First-principles data

We ran r2SCAN on Mg2Co3Pt3C2 (P-4m2) and found that its formation energy per atom is -0.10 eV per atom. When Hf2Ta3MoC6 (Cm) is calculated with optB88-vdW (remark: doubtful: it includes the strain energy of another functional's geometry), the formation energy per atom is -0.75 eV per atom. We ran PBE on NaCl-type ZnS and found that its formation energy per atom is -0.49 eV per atom. Measurements on ZnS (F-43m) find a formation enthalpy of -1.0674 eV/atom (298 K, more stable of two crystalline forms). When Hg5S3Se2 (R-3m) is calculated with MACE-MPA-0 (machine-learned potential), the formation energy per atom is 0.00 eV per atom. When MgHgSe2 (P-6m2) is calculated with PBE+D3(BJ), the formation energy per atom is -0.55 eV per atom. We ran PBE on WMoO6 (P42_12) (remark: doubtful: it includes the strain energy of another functional's geometry) and found that its formation energy per atom is -2.08 eV per atom. We ran rev-vdW-DF2 on Sn3MoS2Se6 (P3m1) and found that its formation energy per atom is -0.21 eV per atom. When Na6NP (P-6m2) is calculated with PBE, the formation energy per atom is 0.02 eV per atom.